First-principles data

Compound & Space group & System & Theory & V/N [A^3/atom] \\
\hline
CdGa$_{4}$P$_{4}$Se & R3m & under uniaxial strain of +1% in the [0001] direction & PBEsol & 21.5 \\